Ba5Bi2P (P-1), Se substituting for P, 1 in 4 | DFT-PBEsol | N(E) within ~0.4 eV of EF 0.674 states/eV per atom
MnRhPtAl (F-43m) | DFT-PBEsol | N(E) within ~0.2 eV of EF 0.500 states/eV per atom | average electron speed at the Fermi level 4.431 10⁵ m/s | degree of spin polarisation around EF -15.33 % | maximum site-projected spin moment 3.643 μB